Computed values

[DFT-r2SCAN] HgZn2O3 (Fdd2): net spin moment = 0.00 μ_B/atom
[SCAN] scheelite hafnium germanate: net spin moment = 0.00 μ_B/atom
[DFT-r2SCAN] KAlGeO4 (P21): net spin moment = 0.00 μ_B/atom
[r2SCAN+rVV10] trigonal AlGeTe (P3̄m1, No. 164): net spin moment = 0.00 μ_B/atom
[DFT-r2SCAN] trigonal Al₂MgTe₄ (P3̄m1, No. 164): net spin moment = 0.00 μ_B/atom
[DFT-r2SCAN] orthorhombic La₁₀NaNi₂ORu₈Si₈ (Amm2, No. 38) (remark: the magnetic order is undecided): net spin moment = 0.04 μ_B/atom
[DFT-r2SCAN] cubic Ca₄Ga₁₂Ir (Im3̄m, No. 229): net spin moment = 0.00 μ_B/atom
[DFT-r2SCAN] L10 AgPd: net spin moment = 0.00 μ_B/atom
[r2SCAN+rVV10] monoclinic C₃LiTe₂Y (P2₁/m, No. 11): net spin moment = 0.00 μ_B/atom
[r2SCAN+rVV10] hexagonal MoSeTe (P6₃mc, No. 186): net spin moment = 0.00 μ_B/atom
[r2SCAN+rVV10] tetragonal B₃BrH₁₂Na₄ (P4̄2m, No. 111): net spin moment = 0.00 μ_B/atom
[DFT-r2SCAN] Gd6Y6Mg3Al10Si6O48 (R-3) (remark: the magnetic order is undecided): net spin moment = 0.00 μ_B/atom
[DFT-r2SCAN] orthorhombic Ag₂Hg₂LiMg₂S₁₀Tl₃ (C222, No. 21): net spin moment = 0.00 μ_B/atom
[DFT-r2SCAN] trigonal C₁₀N₃O₂Zr₁₄ (P3̄m1, No. 164): net spin moment = 0.00 μ_B/atom
[r2SCAN+rVV10] RbSiF5 (Cm): net spin moment = 0.00 μ_B/atom
[DFT-r2SCAN] monoclinic Sb₄TiV (P2/m, No. 10) (remark: the magnetic order is undecided): net spin moment = 0.65 μ_B/atom
[DFT-r2SCAN] orthorhombic Hg₂Ir₃Sc₄ (Cmmm, No. 65): net spin moment = 0.00 μ_B/atom
[DFT-r2SCAN] orthorhombic In₂Ir₂Sn (Pcca, No. 54): net spin moment = 0.00 μ_B/atom
[r2SCAN+rVV10] monoclinic Au₃LiO₁₅Sr₁₀ (Cm, No. 8): net spin moment = 0.00 μ_B/atom
[DFT-r2SCAN] hexagonal Al₂Ge₂Tm (P6₃/mmc, No. 194) (remark: 4f moments left out): net spin moment = 0.00 μ_B/atom
[DFT-r2SCAN] tetragonal CNNdTh (P4/nmm, No. 129) (remark: 4f moments left out): net spin moment = 0.00 μ_B/atom
[r2SCAN+rVV10] tetragonal As₂ClCu₂Hf₄NaSi₄Te₂ (I4/mmm, No. 139): net spin moment = 0.00 μ_B/atom
[DFT-r2SCAN] hardystonite (Ca₂O₇Si₂Zn): net spin moment = 0.00 μ_B/atom
[r2SCAN+rVV10] triclinic Cs₃ScTe₃ (P1̄, No. 2): net spin moment = 0.00 μ_B/atom